| Compound | Symmetry | Case | Functional | Result |
|---|---|---|---|---|
| PbAsO$_3$Cl | P-3 | (0001) surface plane | HSE06, with the vacuum from r²SCAN+rVV10 | HSE06 ionisation potential (IP) 7.56 eV; EA (HSE06, most stable surface) 3.79 eV |
| BOF | Pca21 | (010) surface | r²SCAN+D4 | ionization potential 10.9 eV |
| MoSe2: monolayer MoSe2 with 3 H added and 2 Se removed, structure cd0c8e | - | - | Our DFT code (PBEsol) | E − E$_{start}$ -0.06 eV |
| Pd2ZrGa | Fm-3m | (110) surface | r²SCAN | work function Φ 4.0 eV |
| ZnSe, doped with 10^17.7 cm⁻³ Li, grown at 1000 °C with anion share 0.95 | - | - | VASP (PBEsol with hybrid band edges) | log10 of the free hole concentration p in cm⁻³ 17.06; log₁₀(compensating charge density/cm⁻³) 17.23; dopant chemical potential relative to saturation -0.703 eV |
| La-Os compound La$_2$Os | Pnnm | (010) surface plane | PBE | specific surface energy 0.8 J m⁻² |
| SnGeTe2 | R3m | - | r²SCAN+rVV10 | mean atomic volume 30 Å³ per atom |
| As$_2$TeSe$_2$ | P2$_1$/c | - | HSE06 | computed direct gap E$_g$^dir 1.86 eV |
| zinc zirconium fluoride ZnZrF$_6$ | R-3 | - | BEEF-vdW | magnetic moment 0.0 μB per atom |
| Ca-La-Pd compound CaLaPd$_6$ | P4/mmm | - | r²SCAN | mean atomic volume 18 Å³ per atom |
| Hf(HPO$_3$)$_2$ | P-3 | - | r²SCAN+rVV10 | formation energy per atom -2.4 eV atom⁻¹ |
| gadolinium yttrium aluminum oxide GdYAl$_2$O$_6$ | Pmn2$_1$ | - | r²SCAN | formation energy per atom -3.6 eV atom⁻¹ |